We ran r2SCAN+D3(BJ) on Zn2Al2S2Se3 (P-3m1, no. 164) and found that its average volume per atom is 20.9 A^3/atom.
We ran DFT-PBEsol on In5Ga2AlN8 (P3m1, no. 156) (sheared by +1.12% between the [1-100] and [11-20] axes) and found that its E_strain is 0.351 meV atom⁻¹ and its shear component of the stress tensor is 0.741 GPa.
When C8H10N2 (P21/c, no. 14) (pressure: 2 GPa) is calculated with r2SCAN+D3(BJ), the maximum first-shell C–neighbour separation r_max is 1.154 Å.
We ran DFT (r2SCAN) on Na2SrBe2F8 (R-3m, no. 166) (sheared by +1.2% between the [11-20] and [1-100] axes) and found that its CBM effective mass is 0.57 mₑ.
When La2TiZnAs2O2 (P-4m2, no. 115) (-0.75% uniaxial strain parallel to [100]) is calculated with PBEsol+DMFT, the largest long-lived d-shell local moment in the paramagnetic state is 0.465 μ_B, the largest equal-time local magnetic moment of any d shell is 1.694 μ_B and the quasi-particle mass in units of the bare band mass is 1.339.
When In4PbGe3Te4 (Pm, no. 6) (+2.25% isotropic strain within the (001) plane) is calculated with rVV10, the average volume per atom is 35.5 A^3/atom.
When Nb5Pd (Cmmm) is calculated with SevenNet-0 (machine-learned potential), the bulk modulus B0 is 188 GPa.
We ran r2SCAN+D4 on PN2Cl5 (P1, no. 1) (remark: doubtful) and found that its CBM effective mass is 3.17 mₑ.
We ran RPA@r2SCAN on Pd2CuGa (P4/mmm, no. 123) and found that its heat of formation is -0.53 eV atom⁻¹.
When Fe5PtPdNi (Amm2) is calculated with DFT (r2SCAN), the theoretical E_gap is 0.00 eV.
When Ba2TlNbO6 (R-3, no. 148) (+0.8% uniaxial strain parallel to [0001]) is calculated with TASK, the theoretical smallest direct gap is 3.185 eV.
We ran DFT-PBEsol on Zr2Ti3Cr (R-3m, no. 166) and found that its heat of formation is 0.06 eV atom⁻¹.
We ran DFT (r2SCAN) on Ag2Cu2O3 (I41/amd, no. 141) (pressure: 3 GPa) and found that its spin polarization near EF is 10.52 %.
When TiSiC2 (P63mc, no. 186) is calculated with PET-OMat-S (machine-learned potential), the bulk modulus B0 is 173 GPa.
We ran DFT-PBEsol on MgAg2SiTe3S (P1, no. 1) and found that its aggregate shear-wave velocity VS is 1.690 km s⁻¹ and its Debye temperature from elastic wave velocities is 187.2 K.
When Li2BeSiTe4 (P1, no. 1) is calculated with PBEsol+D3, the CBM effective mass is 0.48 mₑ.